Q: What does HSE06-D3(BJ) on r2SCAN+rVV10 geometries give for a bilayer of WSiGeN4 (N-Ge-N-W-N-Si-N from the bottom) on MoSi2N4 in AbBcBbA AbBcBbA stacking (stacking sequence read from the bottom up, capital letters denote anions, lattice-matched by strain) (remark: not checked against measurements; sensitive to the layer spacing, which this method didn't relax)?
A: The energy relative to AbBcBbA BcCaCcB stacking is 96.51 meV per unit cell.